Task: estimate the r2SCAN result for Mg5SnO4(BO3)2 (C2/m).
Answer: average Bader charge of Mg 1.76 e, average Bader charge of Sn 2.54 e, average Bader charge of B 2.41 e and average Bader charge of O -1.62 e

Task: estimate the r2SCAN result for Cd2P3I (C2/c).
Answer: average Bader charge of Cd 0.72 e, average Bader charge of P -0.30 e and average Bader charge of I -0.54 e